Calculated properties

According to PBEsol, TaNbMo2 (C2/m) has a bulk modulus of 238 GPa.
According to MACE-MPA-0 (machine-learned potential), Ti5Mo3 (No. 229) has a bulk modulus of 106 GPa.
According to HSE06, Ta2Ru3Al (No. 123) has a bulk modulus of 260 GPa.
According to HSE06, SrRh2B2N (I4/mmm) has a bulk modulus of 189 GPa.
At the EAM (force field) level, NiCu2Ag (No. 10) shows a bulk modulus of 114 GPa.
According to PBEsol, ZnPtAl5 (No. 123) has a bulk modulus of 98 GPa.
At the PBEsol level, BaCuZnAs2 (No. 119) shows a bulk modulus of 61 GPa.
According to SevenNet-l3i5 (machine-learned potential), RbSrCaO6I (No. 146) has a bulk modulus of 56 GPa.